NiFe [R3m], Pt substituting for Ni (site 3 of 4), 25% Pt; r²SCAN+rVV10; N(E) within ~0.4 eV of EF 0.871 states/eV per atom; spin polarization near EF -67.38 %; total magnetic moment per cell 13.97 μB; largest local magnetic moment (spin contribution) 3.013 μB
Rh7Si [Pmm2]; DFT (PBEsol); N(E) within ~0.4 eV of EF 1.255 states/eV per atom
SrInP [P3m1], neutral Vac_P, 27 atoms per supercell; HLE17; calculated HOMO-LUMO gap 0.000 eV
tetragonal zircon BiVO₄ (1 0 0), slab thickness = 3.7 Å; PET-OMat-S+D3(BJ) (machine-learned potential); surface formation energy 0.5 J/m²